Computed values

Crystal & Symmetry & System & Theory & Result \\
\hline
Cd$_{6}$(OH)S$_{5}$Cl & P2$_{1}$/m, no. 11 & - & r2SCAN & r2SCAN-calculated ε$_{inf}$ 4.91 \\
CaLaNi$_{4}$ & F$\bar{4}$3m, no. 216 & - & r2SCAN & incompressibility 104 GPa \\
Cu5Au3Te & P4/nmm & (001) surface & the study of adsorption in HSE06 (starting from r2SCAN's structures) & hydrogen adsorption energy calculated with the HSE06 hybrid functional 0.82 eV; energy of adsorption of CO from the Heyd–Scuseria–Ernzerhof (HSE06) functional -0.58 eV; atomic hydrogen adsorption energy minus CO adsorption energy with the HSE06 hybrid functional 1.40 eV \\
BaBr2 & P-3m1 & - & HSE06 & theoretical min. direct gap 5.45 eV; theoretical E$_{g}$ (with SOC) 5.35 eV \\
Sc5BiSb4 & I4/m & - & r2SCAN+rVV10 & theoretical bandgap 0.0 eV \\
KMn$_{2}$(PO$_{4}$)$_{3}$ & R$\bar{3}$, no. 148 & - & r2SCAN+U & heat of formation -2.3 eV/atom \\
Cr(HF$_{2}$)$_{3}$ & R$\bar{3}$, no. 148 & - & r2SCAN+U+rVV10 & heat of formation -2.2 eV/atom \\
Cs$_{11}$KMg$_{2}$Ge$_{16}$ & P2$_{1}$, no. 4 & - & the study of doping limits (r2SCAN, against HSE06's band edges) & VBM-referenced Fermi energy at the hole-doping limit 0.92 eV; n-type doping limit below the CBM 0.43 eV; min(n-type doping limit below CBM, p-type doping limit above VBM) 0.43 eV \\